Computed values

Compound, Symmetry, Method, "Energy of mixing ΔE_mix (reference states: SiS and GeS, both in space group Imma) [meV per atom]"
SiGeS₂, "C2, No. 5", rev-vdW-DF2, 14.61